Calculations on ordered Ge₀.₅Sn₀.₅Hf₂C₂ (I4̄) with MGGAC yield a hole effective mass (harmonic mean over directions) of 1.401 m_0. With LMBJ, we obtain for HfPt₂S₆ (C2/m) a hole effective mass (harmonic mean over directions) of 0.958 m_0. With TASK, we obtain for TeSe₃O (P1) (under biaxial strain of +1.5% in the (001) plane) a hole effective mass (harmonic mean over directions) of 0.814 m_0. With TASK, we obtain for wurtzite ZnO (P6₃mc) a hole effective mass (harmonic mean over directions) of 0.790 m_0. Experiment gives ZnO (P63mc) a hole mass of 0.59 m_e (wurtzite). With TPSS, we obtain for ordered Ga₀.₆Al₀.₄P₀.₈As₀.₂ (R3m) a hole effective mass (harmonic mean over directions) of 0.246 m_0. Calculations on Ca₂PbO₃ (P3̄m1) with DFT (PBEsol) yield a hole effective mass (harmonic mean over directions) of 0.656 m_0, a modulus of rigidity (Hill average) of 62.95 GPa, a VRH-averaged elastic modulus E of 158.3 GPa, a C11 of 186.6 GPa and a C12 of 61.78 GPa. With SCAN, we obtain for Lu₂CN₂O₂ (P6₃/mmc) (same cell size and shape as In₂CN₂O₂) a hole effective mass (harmonic mean over directions) of 2.080 m_0. With r2SCAN meta-GGA, we obtain for GaBN₂ (P4̄m2) (-1% axial strain in the [110] direction) (remark: doubtful: the result may have an error that comes from the set-up or the analysis) a hole effective mass (harmonic mean over directions) of 0.581 m_0. With r2SCAN meta-GGA, we obtain for RbAgCdS₂ (P2/c) a hole effective mass (harmonic mean over directions) of 0.954 m_0. Calculations on CsKSeF₆ (P312) with PBEsol+D3(BJ) (remark: doubtful) yield a hole effective mass (harmonic mean over directions) of 3.714 m_0. With r2SCAN meta-GGA, we obtain for Na₂Li₂TiS₂O₂ (C2/m) a hole effective mass (harmonic mean over directions) of 0.569 m_0. Calculations on K4Li2AlGaP4 (I222) (+1.5% biaxial strain in the (001) plane) with DFT-LDA yield a hole effective mass (harmonic mean over directions) of 1.529 m_0. Calculations on HgO (P3221) (+2% uniaxial strain along [11-20], other dimensions held) with rev-vdW-DF2 (remark: doubtful) yield a hole effective mass (harmonic mean over directions) of 1.688 m_0. With rVV10, we obtain for C2H6IAs (Pbca) a hole effective mass (harmonic mean over directions) of 2.760 m_0. Calculations on SnFI (Pnma) with r²SCAN+rVV10 (remark: doubtful: it relaxed to a cell whose proportions differ from the given one's by over 8%) yield a hole effective mass (harmonic mean over directions) of 0.684 m_0. With DFT (PBEsol), we obtain for Ca2LaNaSe4 (Cmmm) (on the lattice of Ca2LaAgSe4) a hole effective mass (harmonic mean over directions) of 0.538 m_0. Calculations on B₆NP₅ (Pmm2) (+3% equibiaxial strain in (001), other strain components zero) with r²SCAN+D4 yield a hole effective mass (harmonic mean over directions) of 0.287 m_0 and a median optical excitation energy of 6.467 eV. Calculations on C₁₀H₆B₂F₄N₄ (C2/m) (external pressure of 6 GPa) with r²SCAN+D3(BJ) (remark: doubtful) yield a hole effective mass (harmonic mean over directions) of 4.321 m_0. Calculations on SrTiPb2O6 (F-43m) with DFT (PBEsol) (remark: doubtful) yield a hole effective mass (harmonic mean over directions) of 1.334 m_0. Calculations on C₃H₆N₁₀O₃ (P1) (external pressure of 2 GPa) with PBEsol+D3(BJ) yield a hole effective mass (harmonic mean over directions) of 1.760 m_0. Calculations on C₂ZnN₂Se₂ (P2₁/c) with r²SCAN+D3(BJ)-ATM yield a hole effective mass (harmonic mean over directions) of 1.724 m_0. With r²SCAN+rVV10, we obtain for SnPt₃S₈ (C2/m) (under biaxial strain of +1.2% in the (100) plane) a hole effective mass (harmonic mean over directions) of 1.149 m_0, a strain energy Es of 3.495 meV per atom and a mean in-plane stress (negative in compression) of 2.350 GPa. Calculations on BaAlBO₃F₂ (P6₃/m) (external pressure of 4 GPa) with DFT (PBEsol) (remark: doubtful) yield a hole effective mass (harmonic mean over directions) of 4.626 m_0. With rVV10+SOC, we obtain for SrSn₂Te₃ (P3̄m1) a hole effective mass (harmonic mean over directions) of 0.146 m_0, a modulus of rigidity (Hill average) of 22.43 GPa, a VRH-averaged elastic modulus E of 56.26 GPa, a C11 of 65.69 GPa and a C12 of 17.95 GPa.